* Pt2Al3 in P-3m1, stoichiometric crystal: RPBE + transition-state theory with r2SCAN vibrations (remark: the same calculation in r2SCAN missed its lab check on diffusion in compounds; a lower path may exist) E_a(Pt, ⊥ c, 300 °C) for net transport, non-tracer 3.34 eV, lg(D_⊥c/(cm²/s)) of Pt, net-transport non-tracer diffusivity, T = 100 °C -45.6, lg(D_⊥c/(cm²/s)) of Pt, net-transport non-tracer diffusivity, T = 300 °C -29.9, lg(D_⊥c/(cm²/s)) of Pt, net-transport non-tracer diffusivity, T = 400 °C -25.5